- thermal ALD Rh on Rh(111), pulse sequence [RhCl(CO)₂]2 → Zn(C₂H₅)₂, doses: 10 Pa for 2 s then 100 Pa for 10 s, with 5 s purges: a mean-field microkinetic model on optB88-vdW//rev-vdW-DF2 (worse than guessing on published processes) (remark: this model missed its lab check; the model has no sink for the precursor's carbon, so any that stays limits growth; saturation is unsure, as dense layers rebuild the surface; no growth of Rh, with solid C favoured; that may be false, as this functional puts deposition too far uphill) net growth per cycle (GPC) of Rh at 100 °C 0.00 atoms/nm²